First-principles data

formula & space group & functional & longitudinal acoustic velocity (polycrystalline average) [km s⁻¹] & polycrystalline shear wave velocity [km s⁻¹] & Debye temperature derived from elastic moduli [K] & observed \\
\hline
cubic Mo$_{6}$Sn$_{2}$O & Fm$\bar{3}$m & PET-OMat-S (machine-learned potential) & 4.897 & 2.312 & 307.1 & - \\
monoclinic Ca$_{2}$HfZrSb$_{3}$P & Pm & PBEsol & 4.265 & 2.376 & 268.5 & - \\
NbNiGe & F-43m & MACE-MPA-0 (machine-learned potential) & 5.718 & 2.916 & 388.0 & - \\
monoclinic Cs$_{2}$PuBrCl$_{5}$ & Cm & PBEsol & 2.146 & 1.145 & 119.5 & - \\
Rb3KBr4F4 & Amm2 & HSE06 & 2.825 & 1.386 & 154.6 & - \\
tetragonal MgZnBe$_{2}$Se$_{4}$ & I$\bar{4}$ & LDA & 5.090 & 2.751 & 339.1 & - \\
cubic Ta$_{3}$W$_{5}$ & Im$\bar{3}$m & EAM (force field) & 4.754 & 2.516 & 328.8 & - \\
monoclinic In$_{3}$Al$_{4}$SbAs$_{6}$ & Cm & PBEsol & 4.689 & 2.592 & 291.3 & - \\
tetragonal WCoIrRh & I$\bar{4}$m2 & PBEsol & 5.684 & 3.163 & 441.6 & - \\
SrCa2Mg6Sb6 & P-31m & PBEsol & 4.392 & 2.588 & 279.5 & - \\
orthorhombic MnRhPtAu & Pmmm & PBEsol & 4.579 & 2.340 & 319.3 & - \\
tetragonal BaSrLaCa$_{3}$ & I4/mmm & HSE06 & 3.143 & 1.806 & 163.9 & - \\
La4Al4SeS & C2/m & PBEsol & 5.109 & 3.029 & 340.6 & - \\
monoclinic Tl$_{4}$ICl$_{3}$ & Cm & rVV10 & 2.079 & 0.970 & 101.3 & - \\
tetragonal Hf$_{8}$Al$_{3}$Pb & P422 & PBEsol & 4.059 & 2.243 & 272.1 & - \\
sperrylite (PtAs$_{2}$) & - & PBEsol & 5.098 & 2.924 & 370.0 & Debye temperature = 325 K (approximate) \\
Cs2CdSeS & Ima2 & PBEsol & 2.534 & 1.205 & 122.7 & - \\
orthorhombic BeZnS$_{2}$ & Pmc2$_{1}$ & PBEsol & 6.548 & 3.646 & 474.5 & - \\
Cs3Br2Cl & Cmcm & PBEsol & 2.328 & 1.214 & 114.2 & - \\
tetragonal NiPdO$_{2}$ & I4$_{1}$22 & r2SCAN & 5.939 & 2.557 & 385.8 & - \\
cubic LaYPtPd & F$\bar{4}$3m & PET-OMat-S (machine-learned potential) & 3.421 & 1.377 & 162.6 & - \\
trigonal NbMo$_{2}$Ru$_{9}$ & P$\bar{3}$m1 & PBEsol & 6.745 & 3.757 & 517.1 & - \\
In3GaAl2P4As2 & Cm & SevenNet-l3i5+D3(BJ) (machine-learned potential) & 5.016 & 2.765 & 319.9 & - \\
Mg2PtAuSb2 & P-4m2 & PBEsol & 4.080 & 2.163 & 259.2 & - \\